Computed values

crystal & symmetry & theory & volume [Å³/atom] \\
\hline
Zr$_{6}$Ge$_{2}$N & P$\bar{3}$1m & DFT (PBEsol) & 20 \\